Computed values

crystal & method & remark & 0 K thermochemical limit for the reaction [eV] \\
\hline
gas-phase dissociative ionization e⁻ + RuCp(SiH3)(CO) → Ru(SiH3)(CO) + Cp⁺ + 2 e⁻ & B2GP-PLYP-D3(BJ)//ωB97X-D3(BJ) & not checked against measurements & 12.86 \\